{"compound": "In7As5Sb2", "space_group": "I-4m2, tetragonal", "system": "neutral indium-site vacancy (site 3 of 4), 28-atom cell, chemical potentials of the pure elements", "method": "r2SCAN+rVV10", "remark": "doubtful: it includes the strain energy of another functional's geometry", "ΔE_f [eV]": 2.87}
{"compound": "HfZrGe2O8", "space_group": "Pm, monoclinic", "system": "neutral zirconium-on-hafnium antisite defect, 48-atom cell, chemical potentials of the pure elements", "method": "DFT-HSE06", "remark": "doubtful: two programs disagree under PBEsol", "ΔE_f [eV]": 0.21}
{"compound": "Ag3VS3Se", "space_group": "R3m", "system": "neutral Ag vacancy, 32-atom cell, from the pure elements", "method": "DFT-r2SCAN", "remark": "doubtful: it includes the strain energy of another functional's geometry", "ΔE_f [eV]": 0.52}
{"compound": "Hf2VS4Se2", "space_group": "P-3m1, trigonal", "system": "neutral hafnium-on-vanadium antisite defect, 36-atom cell, chemical potentials of the pure elements", "method": "DFT-r2SCAN", "remark": "doubtful: it includes the strain energy of another functional's geometry", "ΔE_f [eV]": -2.04}
{"compound": "SrY2Al9", "space_group": "R-3m, rhombohedral", "system": "neutral aluminum-site vacancy (site 1 of 3), 48-atom cell, chemical potentials of the pure elements", "method": "r2SCAN+SOC", "ΔE_f [eV]": 1.53}
{"compound": "TiRh5Zn2", "space_group": "I4/mmm", "system": "neutral Ti-on-Zn antisite, 32-atom cell, from the pure elements", "method": "r2SCAN+SOC", "remark": "doubtful: it includes the strain energy of another functional's geometry", "ΔE_f [eV]": -1.17}
{"compound": "Al5N4As", "space_group": "Cm, monoclinic", "system": "neutral aluminum-site vacancy (next to 4 N), 30-atom cell, chemical potentials of the pure elements", "method": "mBEEF", "remark": "doubtful: it includes the strain energy of another functional's geometry", "ΔE_f [eV]": 5.66}
{"compound": "MgPtPd4", "space_group": "Cmmm, orthorhombic", "system": "neutral palladium-site vacancy (site 1 of 2), 36-atom cell, chemical potentials of the pure elements", "method": "DFT-HSE06", "remark": "doubtful: it includes the strain energy of another functional's geometry", "ΔE_f [eV]": 1.45}